{"formula": "K2SnGeCl6", "sg": "Pm", "case": "-1.5% biaxial strain in the (100) plane", "xc": "LAK", "cell volume per atom [Å3/atom]": 29.2}
{"formula": "HfNi2", "sg": "#139", "xc": "TPSS", "density of electronic states g(E) within roughly 0.2 eV on either side of the Fermi level [states/eV per atom]": 0.744, "average band velocity magnitude at E_F [10⁵ m/s]": 3.432}
{"formula": "rock-salt scandium nitride", "case": "-3.6% [110] uniaxial strain", "xc": "PBE", "density of electronic states g(E) within roughly 0.2 eV on either side of the Fermi level [states/eV per atom]": 0.029}
{"formula": "TiSnS2Se2", "case": "freestanding sheet", "xc": "PBEsol", "E_f [eV atom⁻¹]": -0.64}